Calculated properties

Crystal & Space group & Theory & Result \\
\hline
monoclinic BaAg(SO$_4$)$_2$ & #12 & r²SCAN & lowest Γ-point optical vibrational wavenumber 54 1/cm \\
orthorhombic LiMnVO$_4$ & #63 & r2SCAN+U & lowest Γ-point optical vibrational wavenumber 107 1/cm \\
monoclinic Fe$_2$O$_2$(TeO$_3$) & #14 & r2SCAN+U & lowest Γ-point optical vibrational wavenumber 83 1/cm \\
monoclinic Li$_2$MnSnSe$_4$ & #7 & r²SCAN & lowest Γ-point optical vibrational wavenumber 44 1/cm \\
hexagonal Rb$_3$O & #193 & r²SCAN & lowest Γ-point optical vibrational wavenumber 15 1/cm; ω$_{max}$(Γ) without LO-TO splitting 321 1/cm \\
cubic Zn$_3$MnSe$_4$ & #215 & r2SCAN+rVV10 & lowest Γ-point optical vibrational wavenumber 67 1/cm \\
monoclinic HgTeI & #12 & r2SCAN+rVV10 & lowest Γ-point optical vibrational wavenumber 21 1/cm; highest zone-centre vibrational frequency including the LO shift 170 1/cm \\
monoclinic SiSeS & #14 & r2SCAN+rVV10 & lowest Γ-point optical vibrational wavenumber 58 1/cm; highest zone-centre vibrational frequency including the LO shift 599 1/cm; out-of-plane static relative permittivity ε$_r$ 4.31 \\
orthorhombic NaErTi$_2$O$_6$ & #26 & r2SCAN+rVV10 & lowest Γ-point optical vibrational wavenumber 115 1/cm; highest zone-centre vibrational frequency including the LO shift 872 1/cm; average polar-mode frequency ⟨ω⟩ 198 1/cm \\
rhombohedral MnZrO$_3$ & #161 & r2SCAN+U & lowest Γ-point optical vibrational wavenumber 137 1/cm \\
chalcopyrite magnesium germanium arsenide & - & r2SCAN+rVV10 & lowest Γ-point optical vibrational wavenumber 74 1/cm; highest zone-centre vibrational frequency including the LO shift 326 1/cm; average polar-mode frequency ⟨ω⟩ 272 1/cm \\
monoclinic CsHg$_2$I$_5$ & #11 & r2SCAN+rVV10 & lowest Γ-point optical vibrational wavenumber -9 1/cm; highest zone-centre vibrational frequency including the LO shift 205 1/cm \\